DFT results

[r2SCAN on r2SCAN+rVV10 geometries] bare W(110), surface W atom (bonded to H and 10 W, and to N and Zr of the adsorbate; level with the adsorbate-free surface's top heavy atom) beside reacted Zr(NMe2)4 (split into C8H23N4Zr (on W) and H (on W)), coverage 0.88 per nm² (remark: other products may be lower): ground-state Bader charge of W = 0.13 e, q_Bader(W) with the core hole (hole charge included) = -0.44 e